| Compound | Space group | Method | Remark | Result |
|---|---|---|---|---|
| Mg₂(PO₄)Cl | Pna2₁ | r2SCAN | signs depend on the cell's orientation | linear EO (Pockels) coefficient r13 -0.03 pm/V |
| Al₂CS | P4̄m2 | r2SCAN | signs depend on the cell's orientation | linear EO (Pockels) coefficient r51 -0.36 pm/V; linear EO (Pockels) coefficient r13 -0.36 pm/V |
| BaCaAl4O8 | Imm2 | r2SCAN | signs depend on the cell's orientation | linear EO (Pockels) coefficient r33 -0.29 pm/V; linear EO (Pockels) coefficient r23 -0.23 pm/V |
| InAl₃N₄ | Cm | r2SCAN | signs depend on the cell's orientation | linear EO (Pockels) coefficient r13 0.92 pm/V; linear EO (Pockels) coefficient r51 0.85 pm/V; linear EO (Pockels) coefficient r11 0.72 pm/V; linear EO (Pockels) coefficient r21 -0.67 pm/V; linear EO (Pockels) coefficient r53 0.57 pm/V; linear EO (Pockels) coefficient r33 -0.48 pm/V |
| InAl₂N₃ | Cc | r2SCAN | signs depend on the cell's orientation | linear EO (Pockels) coefficient r62 -0.45 pm/V; linear EO (Pockels) coefficient r21 -0.45 pm/V; linear EO (Pockels) coefficient r23 0.27 pm/V; linear EO (Pockels) coefficient r13 0.26 pm/V |
| lithium strontium orthosilicate (Li₂SrSiO₄) | P3₁21 | r2SCAN | signs depend on the cell's orientation | linear EO (Pockels) coefficient r41 -0.03 pm/V; linear EO (Pockels) coefficient r11 0.02 pm/V |
| Na₃LiP₂O₇ | C222₁ | r2SCAN | signs depend on the cell's orientation | linear EO (Pockels) coefficient r52 -0.17 pm/V |
| Mg4CdSe5 | P3m1 | r2SCAN and r2SCAN+rVV10 | signs depend on the cell's orientation | linear EO (Pockels) coefficient r33 -0.28 pm/V |
| CuAlSeS | Cc | r2SCAN | signs depend on the cell's orientation | linear EO (Pockels) coefficient r31 0.25 pm/V; linear EO (Pockels) coefficient r21 0.18 pm/V; linear EO (Pockels) coefficient r11 0.02 pm/V; linear EO (Pockels) coefficient r33 0.02 pm/V |
| Al₈SiO₁₄ | Pmc2₁ | r2SCAN | signs depend on the cell's orientation | linear EO (Pockels) coefficient r33 0.18 pm/V |
| SnGeSi₂ | I4̄2d | r2SCAN | signs depend on the cell's orientation | linear EO (Pockels) coefficient r41 -0.15 pm/V |
| ScAl7N8 | Cm | r2SCAN | signs depend on the cell's orientation | linear EO (Pockels) coefficient r53 0.08 pm/V |
| Mg₄TeSe₃ | R3m | r2SCAN and r2SCAN+rVV10 | signs depend on the cell's orientation | linear EO (Pockels) coefficient r33 -0.20 pm/V |
| Sm₂Be₂GeO₇ | P4̄2₁m | r2SCAN | signs depend on the cell's orientation | linear EO (Pockels) coefficient r63 -0.11 pm/V; linear EO (Pockels) coefficient r41 -0.05 pm/V |
| aluminium antimonate (AlSbO₄) | I4₁md | r2SCAN | signs depend on the cell's orientation | linear EO (Pockels) coefficient r33 0.10 pm/V |
| zincblende beryllium selenide | F4̄3m | r2SCAN | signs depend on the cell's orientation | linear EO (Pockels) coefficient r41 0.33 pm/V |